DFT results

Li3Tl (Fm-3m) was studied in SCAN, where its density of states within about 0.2 eV of the Fermi energy equals 0.361 states/eV per atom and its average electron speed at the Fermi level equals 9.056 10⁵ m/s.

HfSe2Te2Zr (Cm) (-3% isotropic strain within the (100) plane) was studied in optB86b-vdW, where its density of states within about 0.2 eV of the Fermi energy equals 0.244 states/eV per atom.

Within rVV10, S2Se4V2Zr (C2/m) is found to have a density of states within about 0.2 eV of the Fermi energy of 0.514 states/eV per atom, a spin polarization P close to the Fermi level of 67.19 % and a highest spin magnetic moment among all atomic sites of 1.014 μB.

Within DFT-PBEsol, GaIr2Sc (Fm-3m) (ε_biax = +2% in the (110) plane, all other strains zero) is found to have a density of states within about 0.2 eV of the Fermi energy of 0.131 states/eV per atom, a strain energy of 17.23 meV atom⁻¹ and an average in-plane stress (σxx + σyy)/2 (tensile > 0) of 8.857 GPa.

Within WC, CNTi4 (I-4m2) is found to have a density of states within about 0.2 eV of the Fermi energy of 0.537 states/eV per atom.

Within DFT-PBEsol, YTiHfIr2 (I-4m2) (on the lattice of YTiNbIr2) is found to have a density of states within about 0.2 eV of the Fermi energy of 0.816 states/eV per atom, an intraband plasma frequency ωp (isotropic average) of 3.100 eV, an ωp (basal plane) of 3.090 eV, a ħω_p,c of 3.120 eV, a mean ρ0 × λ over crystal directions of 16.15 10⁻¹⁶ Ω m² and an in-plane ρλ product of 16.31 10⁻¹⁶ Ω m².

C54 Ge2Ti (-2% isotropic strain within the (100) plane) was studied in DFT-PBEsol, where its density of states within about 0.2 eV of the Fermi energy equals 0.332 states/eV per atom, its strain energy equals 12.61 meV atom⁻¹ and its average in-plane stress (σxx + σyy)/2 (tensile > 0) equals -6.898 GPa.

CN2Nb3Ta3 (P3m1) was studied in r²SCAN-L, where its density of states within about 0.2 eV of the Fermi energy equals 0.432 states/eV per atom.

CNTiZr (R3m) (with the lattice vectors of HfZrCN) was studied in PBEsol+SOC, where its density of states within about 0.2 eV of the Fermi energy equals 0.357 states/eV per atom and its average electron speed at the Fermi level equals 5.806 10⁵ m/s.

Within LDA+U+SOC, HfMo5 (P4/mmm) is found to have a density of states within about 0.2 eV of the Fermi energy of 0.564 states/eV per atom.

Ca2ScSe3 (Immm) (with the lattice vectors of Ca2LaSe3) was studied in DFT (r2SCAN), where its density of states within about 0.2 eV of the Fermi energy equals 0.536 states/eV per atom.

HSbSe (P-1) was studied in HSEsol, where its density of states within about 0.2 eV of the Fermi energy equals 0.237 states/eV per atom.

B2PtRh (I-4m2) (at 4.5 GPa) was studied in DFT (r2SCAN), where its density of states within about 0.2 eV of the Fermi energy equals 0.451 states/eV per atom and its average electron speed at the Fermi level equals 5.015 10⁵ m/s.

Ir3LaNi2 (P6/mmm) was studied in hybrid DFT (HSE06), where its density of states within about 0.2 eV of the Fermi energy equals 0.536 states/eV per atom.

Y2AlSi2 (Immm) was studied in DFT (r2SCAN), where its density of states within about 0.2 eV of the Fermi energy equals 0.453 states/eV per atom.

Within MS1, Ni7Ge (Fm-3m) (+1.2% biaxial strain in the (001) plane) is found to have a density of states within about 0.2 eV of the Fermi energy of 0.788 states/eV per atom, a spin polarization P close to the Fermi level of -59.46 % and a highest spin magnetic moment among all atomic sites of 0.935 μB.

Al3CoIr2Ti3 (P-62m) was studied in DFT (r2SCAN), where its density of states within about 0.2 eV of the Fermi energy equals 0.431 states/eV per atom, its spin polarization P close to the Fermi level equals 12.51 % and its highest spin magnetic moment among all atomic sites equals 0.711 μB.

AuBiOSe (Cmme) (on the lattice of AuBiOS) was studied in WC, where its density of states within about 0.2 eV of the Fermi energy equals 0.044 states/eV per atom.

Ba3LaO4 (C2/m) (-4.5% isotropic strain within the (001) plane) was studied in DFT (r2SCAN), where its density of states within about 0.2 eV of the Fermi energy equals 0.223 states/eV per atom, its strain energy equals 44.09 meV atom⁻¹ and its average in-plane stress (σxx + σyy)/2 (tensile > 0) equals -8.343 GPa.

PtCu2Al (P2/m) was studied in rev-vdW-DF2, where its density of states within about 0.2 eV of the Fermi energy equals 0.336 states/eV per atom and its average electron speed at the Fermi level equals 6.545 10⁵ m/s.

In4IrNi (P4/mmm) (with the lattice vectors of IrNiSn4) was studied in OFR2, where its density of states within about 0.2 eV of the Fermi energy equals 0.472 states/eV per atom.

CuSnY (P63mc) was studied in r²SCAN-L, where its density of states within about 0.2 eV of the Fermi energy equals 0.147 states/eV per atom.

VWAl (I4mm) was studied in DFT (LDA), where its density of states within about 0.2 eV of the Fermi energy equals 0.619 states/eV per atom and its average electron speed at the Fermi level equals 3.095 10⁵ m/s.

AsSc2Se (R-3m) (with the lattice vectors of Sc2AsS) was studied in DFT (LDA), where its density of states within about 0.2 eV of the Fermi energy equals 0.368 states/eV per atom and its average electron speed at the Fermi level equals 6.426 10⁵ m/s.

Ag2PdPt5 (Immm) (-1.6% [001] uniaxial strain) was studied in rMS-RPBEl, where its density of states within about 0.2 eV of the Fermi energy equals 0.956 states/eV per atom, its strain energy equals 1.886 meV atom⁻¹ and its σ (uniaxial, tension positive) equals -2.363 GPa.

rock-salt GaTe was studied in PBEsol+SOC, where its density of states within about 0.2 eV of the Fermi energy equals 0.388 states/eV per atom and its average electron speed at the Fermi level equals 11.68 10⁵ m/s.

Cu2LaY (Fm-3m) was studied in DFT (r2SCAN), where its density of states within about 0.2 eV of the Fermi energy equals 0.678 states/eV per atom, its intraband plasma frequency ωp (isotropic average) equals 5.008 eV and its mean ρ0 × λ over crystal directions equals 11.61 10⁻¹⁶ Ω m².

Within DFT-PBEsol, PtRh2 (Immm) is found to have a density of states within about 0.2 eV of the Fermi energy of 1.579 states/eV per atom, an average electron speed at the Fermi level of 4.077 10⁵ m/s, an intraband plasma frequency ωp (isotropic average) of 8.906 eV and a mean ρ0 × λ over crystal directions of 3.406 10⁻¹⁶ Ω m².

Within DFT (r2SCAN), Ga4NP2Sb (P3m1) is found to have a density of states within about 0.2 eV of the Fermi energy of 0.093 states/eV per atom.

Ba2CP2Sc2 (I4/mmm) was studied in DFT-PBEsol, where its density of states within about 0.2 eV of the Fermi energy equals 0.086 states/eV per atom, its VRH shear modulus G equals 34.88 GPa, its Hill-averaged Young's modulus equals 84.52 GPa, its elastic stiffness constant C11 equals 159.8 GPa, its elastic stiffness constant C12 equals 37.69 GPa and its elastic stiffness constant C13 equals 12.23 GPa.

Within AM05, Al2CuNi (P4/mmm) (with the lattice vectors of NiPtAl2) is found to have a density of states within about 0.2 eV of the Fermi energy of 0.248 states/eV per atom, an average electron speed at the Fermi level of 9.113 10⁵ m/s and a highest spin magnetic moment among all atomic sites of 0.000 μB.

Within HISS+SOC, Ru6GeSi2 (P-6) is found to have a density of states within about 0.2 eV of the Fermi energy of 0.266 states/eV per atom.